optPBE-vdW run on CrCa2O4 in I4/mmm finished: net magnetization = 0.28 Bohr magnetons per atom
r2SCAN run on Cu3NiCo4 in R-3m, at 2.5 GPa finished: net magnetization = 0.95 Bohr magnetons per atom
r2SCAN run on CaMn2O5 in Pmmn, +1% uniaxial strain along [001] finished: net magnetization = 0.00 Bohr magnetons per atom
LAK run on Fe5CoAl2 in Pbam finished: net magnetization = 1.86 Bohr magnetons per atom